Computed values

With HISS, we obtain for an O vacancy near the interface of amorphous HfO2 on amorphous InGa3Zn2O8 (4.0 Å into the amorphous InGa3Zn2O8 from interface 2, at a site bonded to 1 Ga + 3 In) (remark: one site in one model; the glass itself may hold the carrier; includes a wider rearrangement of the stack; not converged with the cell's size; a lower structure may be missing; the same calculation in HSE06 missed its lab check) a thermodynamic charge-state transition energy (+2/0) measured from the valence band top of amorphous InGa3Zn2O8 of 3.57 eV.
Calculations on H_i point defect near the interface of a-Al2O3 on a-InGa3Zn2O8 (depth of 4.1 Å in amorphous Al2O3 from interface 2, 1 O neighbor(s) in charge state +1, 2 Al neighbor(s) in charge state -1) with TASK (remark: one site in one model; one charge is only metastable; its depth differs with its charge; the same calculation in HSE06 missed its lab check) yield a thermodynamic charge-state transition energy (+1/-1) measured from the valence band top of amorphous InGa3Zn2O8 of 2.78 eV.